With hybrid DFT (HSE06), we obtain for a neutral scandium vacancy (VSc) in ScPtPd2 (P4/mmm, No. 123) (32-atom supercell, elemental reference states) (remark: doubtful: it includes the strain energy of another functional's geometry) a formation energy of 5.68 eV. With r2SCAN+rVV10, we obtain for the (110) surface plane of NbCoCuIn (F-43m, No. 216) (10.8 Å thick film) a work function of 4.58 eV.